Q: What does HISS give for monoclinic MnGe2I6 in C2/m (at the lattice parameters of MgGe2I6)?
A: The theoretical band gap E_g is 3.2 eV.

Q: What does MACE-MPA-0 (machine-learned potential) give for orthorhombic Ba2CdO3 in Immm?
A: The V/N is 20 Å³/atom.

Task: estimate the HSE06 result for orthorhombic Cs2Y2MgCdSe6 in Amm2.
Answer: theoretical lowest direct bandgap 3.397 eV

Task: estimate the r2SCAN result for TaTi2SiC4 in P3m1 (-2.4% uniaxial strain along [0001], other dimensions held).
Answer: mean density of states in a window of roughly ±0.2 eV centred on E_F 0.252 states/eV per atom, strain energy per atom 6.963 meV/atom and applied uniaxial stress (σ > 0 for tension) -7.373 GPa

Task: estimate the r2SCAN result for cubic BaRuIn3 in Pm-3m.
Answer: a 5.185 Å, crystallographic density D_x 6.942 g/cc and mean NN distance 2.807 Å

Q: What does r2SCAN0 give for FrScO2 in I-42d?
A: The V/N is 21 Å³/atom.

Q: What does HSE06 give for tetragonal Cs2MoF5 in P4/mmm ((001) in-plane biaxial strain of +1.5%, no out-of-plane cell relaxation) (remark: not the ground state)?
A: The lowest optical phonon frequency at Γ (imaginary shown as negative) is 33.39 cm^-1.

Task: estimate the LAK result for monoclinic Au2In2TeSe3 in C2.
Answer: theoretical lowest direct bandgap 1.326 eV